Formula; System; Theory; Remark; Average interatomic distance in the bonds that stretch [Å]
α-cristobalite SiO₂(101) surface with 4.9 single silanol groups per nm²; "band of the Si-O stretch of OH bonded to Si (mixed with the motion of the slab's own bonds; one mode per cell) at the reacting site after the step O-Hf(OMe)3* + H2S → O-Hf(OMe)2(SH)* + MeOH (earlier: Hf(OMe)4 monomer binds at O-H and loses OMe as MeOH), cell covering 1.6 square nanometres"; DFT-PBEsol; the product may have lower forms; 1.636